First-principles data

Task: estimate the MACE-MPA-0 (machine-learned potential) result for rhombohedral cesium niobate (#160).
Answer: relative energy E_rel (reference: Amm2 structure) 60.24 meV atom⁻¹

Q: What does SevenNet-l3i5 (machine-learned potential) give for LaAlO3 (Imma)?
A: The enthalpy of formation is -3.3 eV per atom.
When LaAlO3 (perovskite, R-3c) is measured, the formation enthalpy is -1801.6 kJ/mol, or -3.7345 eV/atom (298 K).

Q: What does PBE+D3(BJ) give for trigonal V2Sn2S7Se (#156) (ε_[11-20] = -1%, uniaxial)?
A: The average strain perpendicular to the loading direction is 0.273 %.

Task: estimate the PBEsol result for hexagonal HfWN2 (#174) (remark: doubtful: it includes the strain energy of another functional's geometry).
Answer: enthalpy of formation -1.3 eV per atom